First-principles data

When gaseous ZrCl3(OMe) (name: trichloro(methoxo)zirconium) is calculated with binary-encounter-Bethe (BEB) theory on G0W0 levels//ωB97X-D3(BJ) (remark: not checked against measurements), the total electron-impact ionization cross section at 12 eV is 0.0984 Å², the total electron-impact ionization cross section at 15 eV is 2.48 Å², the total electron-impact ionization cross section at 20 eV is 6.94 Å², the total electron-impact ionization cross section at 30 eV is 13.0 Å², the total electron-impact ionization cross section at 50 eV is 17.8 Å² and the total electron-impact ionization cross section at 70 eV is 18.8 Å².

We ran ωB97M-V/SMD//B3LYP-D4 on the intermediate in the aqueous oxidation of the Ge-Si bond of GeH2F-SiH3 (a cluster model of SiGe) by peracetic acid (3 further explicit waters, etchant at 1 mol/L, multistep oxidation; at this point: with the bond whole) and found that its Ge-Si Wiberg bond order (bond to the leaving group) is 0.88, its intrinsic atomic orbital charge on the central Ge is 0.60 e and its intrinsic atomic orbital charge on the leaving Si is 0.60 e.